Computed values

* Fe<sub>2</sub>WCSn (P4/mmm), -2% (001) biaxial strain: BLYP calculated E<sub>gap</sub> 0.00 eV